DFT results

Calculations on ordered In0.5Sc0.5N (P3m1) with DFT-PBEsol yield a density of 5.274 g/cm³, a mean distance to the nearest neighbour of 2.110 Å, a lattice constant a of 3.535 Å, a lattice constant c of 5.463 Å and a mean distance from the Sc site to its 4 nearest neighbours of 2.103 Å.

With DFT-r2SCAN, we obtain for ordered Sc0.75Al0.25N (P-43m) (under uniaxial strain of -1.5% in the [110] direction) a density of 3.380 g/cm³, a mean distance to the nearest neighbour of 1.997 Å, a shortest distance from Sc to its first shell of neighbours of 2.091 Å, a longest distance from Sc to its first shell of neighbours of 2.105 Å and a mean transverse strain of 0.497 %.

Calculations on Ti2CaBaO6 (Fm-3m) (+2% (110) biaxial strain) with DFT-PBEsol yield a density of 4.990 g/cm³, a mean distance to the nearest neighbour of 2.123 Å, a shortest distance from Ca to its first shell of neighbours of 2.730 Å, a longest distance from Ca to its first shell of neighbours of 2.820 Å and a strain normal to the (110) plane of -1.244 %.

Calculations on Al2Cd2InScO8 (Pm) (at a pressure of 12 GPa) with DFT-PBE yield a density of 6.055 g/cm³, a mean distance to the nearest neighbour of 1.970 Å, a shortest distance from Al to its first shell of neighbours of 1.790 Å, a longest distance from Al to its first shell of neighbours of 1.905 Å and a change in volume of -10.52 %.